First-principles data

Q: What does r2SCAN+rVV10 give for Y$_4$Bi$_3$P (#65)?
A: The EFG V$_{zz}$ (P) is 0.50 ×10²¹ V/m² and the EFG asymmetry (P) is 0.77.

Q: What does r2SCAN give for CoRhSb$_2$ (#51)?
A: The average Bader charge of Co is -0.10 e, the average Bader charge of Rh is -0.51 e and the average Bader charge of Sb is 0.30 e.

Q: What does r2SCAN give for TaNi$_6$Cu (#187)?
A: The ε$_2$ at 0.5 eV excluding the intraband (Drude) term is 123, the ε$_2$ at 0.75 eV excluding the intraband (Drude) term is 66, the ε$_2$ at 1 eV excluding the intraband (Drude) term is 53, the ε$_2$ at 1.25 eV excluding the intraband (Drude) term is 47, the ε$_2$ at 1.5 eV excluding the intraband (Drude) term is 33 and the ε$_2$ at 2 eV excluding the intraband (Drude) term is 27.

Task: estimate the r2SCAN+rVV10 result for GaC$_4$N$_2$H$_4$Cl$_3$ (#15).
Answer: electron DOS effective mass 6.6 m0, N$_c$ at 300 K 4.2e+20 cm⁻³, spacing of the two lowest CBs 0.02 eV, hole effective mass 3.4 m0, m*$_{DOS}$,h 7.1 m0 and effective density of states in the valence band at 300 K 4.8e+20 cm⁻³

Task: estimate the r2SCAN result for Ba$_3$InZr$_2$O$_9$ (#164).
Answer: volume dependence of the magnetic moment, ∂ln m/∂ln V 0.61 and bulk modulus 140 GPa

Q: What does r2SCAN+SOC give for Cs$_2$TlFeF$_6$ (#225)?
A: The MAE/V is -0.028 MJ/m³ and the magnetic anisotropy ΔE is -0.035 meV per magnetic atom.

Task: estimate the r2SCAN+rVV10 result for KMnPSe$_5$ (#12).
Answer: average Bader volume per K atom 22.4 Å3, average Bader volume per Mn atom 10.4 Å3, average Bader volume per P atom 15.4 Å3 and average Bader volume per Se atom 33.2 Å3

Task: estimate the r2SCAN result for Ba2Pd6AgGe (C2/m).
Answer: cell volume per atom 22 Å³ per atom

Task: estimate the r2SCAN result for AgPt$_2$S$_4$ (#10).
Answer: conduction-band effective mass 0.33 m0

Q: What does r2SCAN give for Ag$_3$PO$_4$ (#15)?
A: The electron DOS effective mass is 0.62 m0, the N$_c$ at 300 K is 1.2e+19 cm⁻³, the spacing of the two lowest CBs is 1.87 eV, the hole effective mass is 1.7 m0, the m*$_{DOS}$,h is 2.7 m0 and the effective density of states in the valence band at 300 K is 1.1e+20 cm⁻³.

Task: estimate the r2SCAN+SOC result for C12H12F6N4Si (P-1).
Answer: spin-orbit-induced spin splitting in the valence band 0.00 meV, coefficient α of the SOC-induced valence-band spin splitting 0.00 eV Å, conduction-band spin splitting 0.00 meV and k-linear conduction-band spin-splitting coefficient 0.00 eV Å

Q: What does r2SCAN+rVV10 give for MnPS$_4$ (#12)?
A: The bulk elastic modulus is 44 GPa.

Task: estimate the r2SCAN+U result for Rb2Np(PO4)2 (P-3).
Answer: EFG V$_{zz}$ (Rb) -3.88 ×10²¹ V/m², EFG asymmetry (Rb) 0.00, abs(C$_Q$) for Rb 12.5 MHz, frequency of the uppermost Rb NQR line 6.27 MHz, EFG V$_{zz}$ (P) -2.67 ×10²¹ V/m² and EFG asymmetry (P) 0.00

Task: estimate the r2SCAN+rVV10 result for Ba2ScGaS5 (Cmc21).
Answer: effective electron mass in the a direction 0.33 m0, m$_e$* along c 0.75 m0 and b-axis electron effective mass 1.9 m0

Q: What does r2SCAN give for Sr$_6$Ag$_{16}$N (#229)?
A: The cell volume per atom is 22 Å³ per atom.

Task: estimate the r2SCAN result for Pt$_5$InSb (#123).
Answer: G 63.5 GPa, Young's modulus 172 GPa, ν 0.35, ρ$_{calc}$ 16.4 g/cm3, bulk modulus 195 GPa and Ranganathan–Ostoja-Starzewski anisotropy index 0.45

Task: estimate the HSE06 result for VI$_2$ (#166).
Answer: computed energy band gap 3.7 eV

Q: What does r2SCAN+U give for AgNiAuO$_4$ (#74)?
A: The bulk elastic modulus is 137 GPa.

Q: What does r2SCAN+rVV10 give for C$_{14}$H$_{18}$CuMo$_4$N$_{10}$O$_{13}$ (#2)?
A: The in-plane hole mass is 42 m0, the m*$_{DOS}$,h is 8.4 m0, the effective density of states in the valence band at 300 K is 6.1e+20 cm⁻³, the energy separation to the next valence band of the same spin is 0.00 eV and the energy spacing ΔE between the α- and β-spin valence-band tops is 0.05 eV.

Task: estimate the HSE06 result for Ba$_3$InB$_9$O$_{18}$ (#176).
Answer: computed minimum direct energy gap 7.16 eV and computed E$_{gap}$ with SO coupling 6.78 eV

Q: What does r2SCAN+rVV10 give for LiLuCl$_4$ (#13)?
A: The Lu 5d orbital occupancy per atom is 1.7, the Lu 4f orbital occupancy per atom is 14, the Lu 4f-band center vs. VBM (occupied states) is -2.83 eV, the Cl 3p orbital occupancy per atom is 5.5 and the Cl 3p-band center vs. VBM (occupied states) is -1.51 eV.

Q: What does r2SCAN+rVV10 give for TlBiSe$_2$ (#166)?
A: The Se 4p orbital occupancy per atom is 4.5 and the Se 4p-band center vs. VBM (occupied states) is -2.60 eV.

Q: What does r2SCAN give for YAg$_8$ (#139)?
A: The Y 4d PDOS at E$_F$ (states/eV/Y atom) is 0.85 and the Ag 4d PDOS at E$_F$ (states/eV/Ag atom) is 0.040.

Q: What does r2SCAN give for Ti$_2$V$_4$Al$_3$ (#12)?
A: The elastic modulus c$_{44}$ is 90.8 GPa, the elastic modulus c$_{55}$ is 91.8 GPa, the elastic modulus c$_{66}$ is 59.0 GPa, the elastic modulus c$_{15}$ is 11.3 GPa, the elastic modulus c$_{25}$ is 27.9 GPa and the elastic modulus c$_{35}$ is -36.2 GPa.